First-principles data

RPBE gives Al diffusion along the coincidence interface of Cu(001) with TiN(001) (matched at 13:9 surface cells, rotated by 33.7°, TiN strained by 1.5% and 1.5%) (remark: the same calculation in r2SCAN missed its lab check; an idealized interface) a segregation energy from its most stable site in bulk Cu (negative if bound) of -0.16 eV.
RPBE gives Mn solute at the fcc Cu Σ5 (001) twist boundary (1.56 at/nm² of solute) (remark: the same calculation in r2SCAN missed its lab check) a segregation energy from its most stable site in bulk Cu (negative if bound) (most stable site) of -0.15 eV.